CTe2Y4 (P-1, triclinic) / HSE12s / density of states within about 0.4 eV of the Fermi level: 0.514 states/eV per atom
C3N2Ti8 (C2/m, monoclinic), neutral vacant Ti site (next to 2 C and 1 N), 26-atom cell / PBEsol / density of states within about 0.4 eV of the Fermi level: 0.524 states/eV per atom